Calculated properties

We ran PBE0-1/3 on K2Fr2OCl2 [I4/mmm, no. 139] and found that its calculated energy gap is 3.6 eV.
When chalcopyrite CdSiSb2 is calculated with TASK, the calculated energy gap is 1.0 eV.
We ran HSE03 on Hf2Se2TeS [Pm, no. 6] and found that its calculated energy gap is 0.3 eV.
When AlInSe2Te [Cm, no. 8] (ε_biax = +1.6% in the (001) plane, all other strains zero) is calculated with HSE06+D3(BJ) (remark: doubtful: the gap is so narrow that the bands may be crossed or inverted), the calculated energy gap is 0.1 eV.